DFT results

Calculations on a Mo_Ti center (13-fold site) in In2Ti4C (I41/amd, no. 141) (1 out of 16) with PBEsol yield a DOS within ~0.4 eV of E_F of 0.741 states/eV per atom. With HSE06, we obtain for a Se_Te^{×} center (site 1 of 4) in Sn4Pb4Se3Te5 (Cm, no. 8) (simulation box of 32 atoms) a calculated largest eigenvalue gap in the neighborhood of the Fermi level of 0.645 eV and a calculated energy gap between occupied and unoccupied states of 0.645 eV. Calculations on SrHf14Si9 (C2/m) (middle pair) with PBEsol yield a DOS within ~0.4 eV of E_F of 0.541 states/eV per atom. With BEEF-vdW, we obtain for a Sn_Rh^{×} center in SnZnRhRu (F-43m, no. 216) (simulation box of 32 atoms) a DOS within ~0.4 eV of E_F of 0.359 states/eV per atom.